| Compound | Case | Theory | Remark | Result |
|---|---|---|---|---|
| the reaction AlH2(Me-amd)* → AlH2* + Me-amd* on Al/Cu-terminated η2-CuAl(001) (axes b < c < a) | Me-amd: N,N'-dimethylacetamidinate | optB88-vdW//rev-vdW-DF2 | the same calculation in rev-vdW-DF2 missed its lab check | activation energy from the adsorbed reactant 0.44 eV; transition-state energy relative to the gas-phase reactant -2.06 eV |
| diffusion of the interstitial O along the (112)[1-10] symmetric tilt grain boundary in θ-CuAl2 | - | DFT-PBEsol | not checked against measurements; a path might leave an antisite behind | activation energy for migration along [1-10] 1.64 eV; activation energy for migration along [11-1] 1.64 eV; excess migration barrier over bulk for the easiest direction 0.45 eV; migration barrier in the easiest direction minus the bulk's, plus the segregation energy 0.31 eV |